| crystal | case | method | remark | ⟨Δa/a⟩ expected on full cell relaxation [%] | strain along the c axis if the cell were allowed to relax [%] | linear strain transverse to c on releasing the cell constraint [%] | ratio of linear lattice strain to dopant concentration, ε/N [Å³] | calculated strain-induced band-gap shift (dopant lattice strain only) [eV] |
|---|---|---|---|---|---|---|---|---|
| rhombohedral InGaZnO₄ (R3m) with Ti substituting for 11.1% of the Zn (1.4×10²¹ dopants per cm³) | Ga and Zn occupying separate layers, ordered neutral dopants, lattice vectors from the r2SCAN-relaxed undoped crystal | r2SCAN | not checked against measurements | 0.308 | 0.266 | 0.329 | 2.26 | -0.035 |